DFT results

We ran r2SCAN+rVV10 on rescaled PBEsol geometries on the (12 5 5) surface of Mo in Im-3m (unreconstructed, vicinal to (211)) (remark: not checked against measurements) and found that its electron work function is 4.10 eV.
We ran optB88-vdW//rev-vdW-DF2 on a (110)-oriented surface of cobalt silicide CoSi2 in Fm-3m (remark: not checked against measurements) and found that its electron work function is 5.12 eV. As measured, CoSi2 (Fm-3m) has a work function of 4.4 eV (approximate mid-value of reported values).
We ran RPBE//rev-vdW-DF2 on a (10-11)-oriented surface of titanium silicide Ti5Si3 in P63/mcm (outer planes as cut: Ti2/Si/Ti/TiSi at depths of 0.0/0.6/0.7/1.0 Å) (remark: not checked against measurements) and found that its electron work function is 3.43 eV. When Ti5Si3 (P63/mcm) is measured, the work function is 3.71 eV.
When a (102)-oriented surface of nickel silicide Ni2Si in Pnma (outer planes as cut: Ni/Si/Si/Si at depths of 0.0/0.2/0.3/0.4 Å, axes: 5.0 × 3.7 × 7.0 Å) is calculated with r2SCAN+rVV10//rev-vdW-DF2 (remark: not checked against measurements), the electron work function is 4.82 eV. When Ni2Si (Pnma) is measured, the work function is 4.9 eV.
When the (10-15) surface of Ru in P63/mmc (outer planes as cut: Ru/Ru/Ru/Ru at depths of 0.0/0.1/0.8/0.9 Å) is calculated with rev-vdW-DF2 (remark: not checked against measurements), the electron work function is 4.85 eV. In the lab, Ru (hcp, P63/mmc) shows a work function of 4.52 eV (photoelectric).
We ran rev-vdW-DF2 on the (110) surface of PdAl in P213 (outer planes as cut: Pd/AlPd/Al/Al at depths of 0.0/0.7/1.4/1.8 Å) (remark: not checked against measurements) and found that its electron work function is 4.77 eV.
When a (111)-oriented surface of intermetallic CuAl in C2/m (outer planes as cut: AlCu/Cu/Al2/Cu2 at depths of 0.0/0.3/1.1/1.4 Å, axes: 12.1 × 4.1 × 6.9 Å) is calculated with r2SCAN+rVV10//rev-vdW-DF2 (remark: not checked against measurements), the electron work function is 4.57 eV.
When Cu(110) is calculated with RPBE, the electron work function is 4.18 eV.
We ran LDA on rescaled PBEsol geometries on a (110)-oriented surface of molybdenum silicide MoSi2 (C11b structure, unreconstructed) (remark: not checked against measurements) and found that its electron work function is 4.43 eV.
When the (10-10) surface of VSi2 in P6222 (outer planes as cut: V/Si2/Si/V2 at depths of 0.0/0.6/1.3/2.0 Å) is calculated with optB88-vdW//rev-vdW-DF2 (remark: not checked against measurements), the electron work function is 4.07 eV. Experiment gives VSi2 (P6222) a work function of 3.2 eV (298 K).
We ran RPBE//rev-vdW-DF2 on a (131)-oriented surface of titanium silicide TiSi2 in Fddd (outer planes as cut: TiSi2/TiSi2/TiSi2/TiSi2 at depths of 0.0/0.6/2.3/2.9 Å, axes: 4.8 × 8.3 × 8.5 Å) (remark: not checked against measurements) and found that its electron work function is 4.04 eV. In the lab, TiSi2 (Fddd) shows a work function of 3.95 eV.
When Co(0001) under 3% of biaxial tension is calculated with RPBE, the electron work function is 4.61 eV.
When the (102) surface of WSi2 in I4/mmm (outer planes as cut: W/Si/Si/W at depths of 0.0/0.4/0.8/1.2 Å, axes: 3.2 × 3.2 × 7.9 Å) is calculated with rev-vdW-DF2 (remark: not checked against measurements), the electron work function is 4.41 eV. Experimentally, WSi2 (I4/mmm) has a work function of 4.62 eV.
We ran optB88-vdW//rev-vdW-DF2 on a (101)-oriented surface of intermetallic ZrAl3 in I4/mmm (outer planes as cut: Al/Al/Al/Al at depths of 0.0/0.5/1.0/1.5 Å, number 1 by rising energy of 2 such terminations, which differ deeper down, axes: 4.0 × 4.0 × 17.3 Å) (remark: not checked against measurements) and found that its electron work function is 4.74 eV. Experimentally, ZrAl3 (phase not stated) has a work function of 3.31 eV (1400 K, approximate).
We ran r2SCAN+rVV10//rev-vdW-DF2 on the (10-12) surface of WAl5 in P6322 (outer planes as cut: Al2/AlW/Al2/AlW at depths of 0.0/0.5/1.0/1.5 Å) (remark: not checked against measurements) and found that its electron work function is 4.20 eV.
We ran GGA-PBEsol on the nitrogen-terminated (111) face of titanium nitride TiN in Fm-3m (unreconstructed) (remark: not checked against measurements) and found that its electron work function is 7.03 eV.